DFT results

At the DFT-PBEsol level, the (11-20) face of hexagonal Sr₂NiCuP₂ [P-6m2] (thickness t = 5.9 Å) shows an E_vac − E_F of 3.3 eV.
According to DFT-HSE06, the (11-20) face of rhombohedral Ba₆IrPt [R-3] (thickness t = 11.4 Å) has an E_vac − E_F of 2.2 eV.
According to DFT-PBEsol, the (010) face of monoclinic PtPd₅ [C2/m] (thickness t = 8.2 Å) has an E_vac − E_F of 5.0 eV.
At the DFT-PBEsol level, the (001) face of orthorhombic TaRh₂ [Pnma] (thickness t = 12.3 Å) shows an E_vac − E_F of 4.2 eV.
According to DFT (LDA), the (110) face of cubic TiPdNiSn [F-43m] (thickness t = 6.6 Å) has an E_vac − E_F of 4.7 eV.
According to DFT (LDA), the (101) face of tetragonal CaFe₂Si₂ [I4/mmm] (thickness t = 3.6 Å) has an E_vac − E_F of 4.7 eV.
According to DFT (LDA), the (110) face of tetragonal ZnAl [P4/mmm] (thickness t = 11.9 Å) has an E_vac − E_F of 4.7 eV.
At the DFT-PBEsol level, the (11-20) face of trigonal Ru₅Ni₃ [P3m1] (thickness t = 5.3 Å) shows an E_vac − E_F of 4.6 eV.
According to DFT-PBEsol, the (001) face of orthorhombic Ni₅SnAs₂ [Immm] (thickness t = 11.1 Å) has an E_vac − E_F of 5.0 eV.
According to DFT-r2SCAN, the (0001) face of hexagonal Ag₃Zn₃In [P6₃/m] (thickness t = 11.6 Å) has an E_vac − E_F of 4.5 eV.
At the optB86b-vdW level, the (111) face of L12 Ag₃In (thickness t = 9.6 Å) shows an E_vac − E_F of 4.6 eV.
At the DFT-HSE06 level, the (10-10) surface of LaY2In6 [P6/mmm] (7.4 Å film) shows an E_vac − E_F of 4.1 eV.
At the DFT-HSE06 level, a (110) film of YAu2In (about 7 Å thick) shows an E_vac − E_F of 3.8 eV.
According to DFT-r2SCAN, the (100) face of tetragonal LaPdGe₂Si [I4mm] (thickness t = 8.9 Å) has an E_vac − E_F of 3.8 eV.
At the DFT-PBEsol level, the (101) face of tetragonal BaAl₂Ge₂ [I4/mmm] (thickness t = 8.1 Å) shows an E_vac − E_F of 3.9 eV.
According to DFT (LDA), the (100) surface of SrAu4ZnIn [I-4m2] (7.1 Å film) has an E_vac − E_F of 4.5 eV.
According to DFT-r2SCAN, the (001) face of orthorhombic YZn₂Sn₂ [Cmcm] (thickness t = 6.5 Å) has an E_vac − E_F of 4.2 eV.
At the mBEEF level, the (10-10) face of hexagonal Y₃PdAl₃Si₂ [P-62m] (thickness t = 5.9 Å) shows an E_vac − E_F of 3.3 eV.
According to TM, the (110) surface of CoNi4 [I4/m] (3.9 Å film) has an E_vac − E_F of 4.4 eV.
According to DFT-r2SCAN, the (11-20) surface of Ta2NbWC2 [P3m1] (4.6 Å film) has an E_vac − E_F of 3.6 eV.
At the DFT-HSE06 level, a (110) thin film of LaCoPdP₂ (~8 Å slab cut parallel to {100} of the tetragonal parent structure, with Fe occupying the outermost Co sites) shows an E_vac − E_F of 3.9 eV.
According to DFT-PBEsol, the (110) face of cubic Ba₂EuReO₆ [Fm-3m] (thickness t = 8.9 Å) (remark: not the ground state) has an E_vac − E_F of 3.0 eV.
According to MS-PBEl, a (100) thin film of MgPt₂In (~8 Å slab cut parallel to {110} of the tetragonal parent structure, with Cd occupying the outermost In sites) has an E_vac − E_F of 4.2 eV.
According to DFT-HSE06, the (11-20) face of rhombohedral SnGe₃ [R-3] (thickness t = 15.5 Å) has an E_vac − E_F of 4.6 eV.